According to rev-vdW-DF2, SiHN(C(CH₃)(NCH₃))(CH₃)(ads) on Ru(10-15) (remark: this method missed its lab check; some starts fell apart, so it may be short-lived) has a formation energy (gas-phase reference states: CH₄, NH₃, SiH₄, H₂) of -0.04 eV.